DFT results

Calculations on AgTlF2 (Pnma) with r2SCAN meta-GGA yield a volumetric mass density of 8.55 g/cm³, an energy relative to the most stable decomposition products of 44 meV/atom and a crystal binding energy relative to isolated atoms of 3.17 eV atom⁻¹. With r2SCAN meta-GGA, we obtain for Y3ZrTiPt3 (P-31m) an atomic volume of 21 Å³/atom. Calculations on the (10-11) facet of sudburyite (palladium antimonide) (P63/mmc) with r2SCAN meta-GGA yield a workfunction of 4.7 eV. Calculations on MgSrTe2 (P2/m) with r2SCAN meta-GGA yield an optical dielectric constant calculated with r2SCAN of 5.24. With r2SCAN meta-GGA, we obtain for YAgO2 (R-3m) a calculated minimum direct energy gap of 3.53 eV. Calculations on Sm2Ge2O7 (P41212) with r2SCAN meta-GGA yield a bulk elastic modulus of 142 GPa. Calculations on Mn2MgO3 (P-3m1) (ion: H, by: interstitial, directions: 1) with r2SCAN+U (on a learned potential's structures, which DFT didn't relax again where its forces were small, with any size correction from that potential's own relaxations) yield a migration energy Em of H_i along the easiest route of 0.39 eV. Calculations on tin tetraborate (P2/c) with HSE06 hybrid DFT yield a calculated electronic band gap of 4.1 eV. Calculations on the (10-12) Ti2ZrC3 surface (P-3m1) with r2SCAN+rVV10 yield a surface formation energy of 1.9 J/m2. With r2SCAN meta-GGA, we obtain for gadolinium aluminate (R-3c) a magnetic moment of 0.0 μ_B/atom. With r2SCAN meta-GGA, we obtain for MnTa4Si3 (I4/mcm) a bulk elastic modulus of 210 GPa. With r2SCAN meta-GGA, we obtain for interstitial He in YNb3O6 (P6322) a binding energy of an extra helium atom to the host lattice of -0.48 eV, a relaxation volume of one He interstitial of 2.2 Å3 and a net cell magnetic moment change ΔM for one added He atom of 0.00 μB. With r2SCAN+rVV10, we obtain for Sc3CsTe5 (C2/m) a volumetric mass density of 5.09 g/cm³, an energy relative to the most stable decomposition products of 15 meV/atom and a crystal binding energy relative to isolated atoms of 4.36 eV atom⁻¹. Calculations on H in an interstitial position in lithium borocarbide (P63/mmc) with the study of a defect (r2SCAN, against HSE06's band edges) yield a ΔEf of the defect at midgap under optimal growth conditions for its formation of 1.90 eV. With r2SCAN meta-GGA, we obtain for silver fluorosilicate (C2/m) a volumetric mass density of 5.09 g/cm³, an energy relative to the most stable decomposition products of -45 meV/atom and a crystal binding energy relative to isolated atoms of 4.21 eV atom⁻¹. Calculations on CaCs7Te5F23 (P-1) with r2SCANh yield a magnetic moment of 0.0 μ_B/atom. Calculations on MgNiO3 (P-31c) with r2SCAN+U+rVV10 yield a magnetic moment of 0.0 μ_B/atom. With r2SCAN+rVV10, we obtain for Bi2Sr2O5 (Pnma) a magnetic moment of 0.0 μ_B/atom. Calculations on tricalcium silicate (P4/nmm) with r2SCAN meta-GGA yield an energy relative to the most stable decomposition products of 19 meV/atom. With r2SCAN meta-GGA, we obtain for the (110) ordered Mg0.5Zn0.5AlAsTe surface (P-421m) a surface formation energy of 0.5 J/m2. Calculations on CsPtIr2Te6 (P-31m) with r2SCAN+rVV10 yield an atomic volume of 36 Å³/atom. With r2SCAN meta-GGA, we obtain for Ca6Ni16Si7 (Fm-3m) a shear modulus G of 67 GPa and a Young modulus of 172 GPa. With r2SCAN+rVV10, we obtain for Sn3Zn2CdN6 (C222) a volumetric mass density of 6.75 g/cm³, an energy relative to the most stable decomposition products of 58 meV/atom and a crystal binding energy relative to isolated atoms of 3.68 eV atom⁻¹. With HSE06 hybrid DFT, we obtain for Be2Bi2SiO7 (P-421m) a calculated electronic band gap of 3.4 eV.